Computed values

- decomposition of surface-bound SiHCH$_{3}$ to surface-bound CH$_{3}$ and SiH on silicon-terminated NiSi$_{2}$(111): rev-vdW-DF2 breaking C-Si bond distance at the TS 2.21 angstrom, imaginary frequency of the transition state (magnitude, rigid slab) 330 cm^-1, transition-state net Bader charge of the adsorbate -0.03 e, zero-point energy contribution to the forward activation barrier -0.05 eV
- surface reaction C$_{2}$H$_{2}$_ads → CHC_ads + H_ads on Ti$_{5}$Si$_{3}$(0001), Si/Ti termination: rev-vdW-DF2 (remark: the program warned about an electronic state; the barrier may be too low, as DFT didn't follow the whole path) breaking C-H bond distance at the TS 1.56 angstrom, imaginary frequency of the transition state (magnitude, rigid slab) 850 cm^-1, zero-point energy contribution to the forward activation barrier -0.14 eV